r²SCAN, of the electrons alone, at long wavelengths predicts that AgBiO2 (P21/m) has a refractive index n of 2.392 and a linear birefringence of 0.252.